Computed values

With HSEsol, we obtain for Na2Li2Sr2CaSi2N6 (Cm) a cell volume per atom of 13.2 Å³ per atom.

Calculations on Ti5Sn2N4 (P-6m2) with r²SCAN yield a cell volume per atom of 12.6 Å³ per atom.

With r²SCAN+U+rVV10, we obtain for a NaCo3O6(0 0 1) slab (C2/m) an IP of 4.44 eV.

With DD-RSH-CAM with spin-orbit coupling, we obtain for NaAlTe2 (I4/mcm) a computed difference between the lowest direct and fundamental band gaps (E_dir − E_g) in DD-RSH-CAM of 0.10 eV.

With r²SCAN, we obtain for Ti2TaC2Bi (P63/mmc) a computed band-gap energy of 0.00 eV.

With r²SCAN, we obtain for the (121) surface of Sr3GaO (Imma) a specific surface energy of 0.62 J m-2.

Calculations on vanadium(V) oxide (Fdd2) with r²SCAN yield a stabilization energy due to electron self-trapping of 0.31 eV, an energy of the self-trapped electron level below the conduction band edge of 0.76 eV and an energy level below the CBM of an electron self-trapped on V of 0.76 eV.

With r²SCAN+rVV10, we obtain for a Bi2Se2S(0001) slab (R-3m) an IP of 5.91 eV.